- hydroxylated (001) face of anatase-phase TiO2 bearing 4.7 terminal OH groups per square nanometer, surface Ti atom (bonded to 5 O, and to O of the adsorbate; 1.6 Å below the adsorbate-free surface's top heavy atom) beside the adsorbed product of the step OH* + HCOOH → O2CH* + H2O, coverage 0.78 per nm²: HSE06 ΔSCF on r2SCAN+rVV10 geometries (remark: the real surface's full reconstruction is left out; the product may have lower forms; less sure for a transition metal in a compound) ΔBE(Ti 2p3/2) vs. the substrate peak 0.12 eV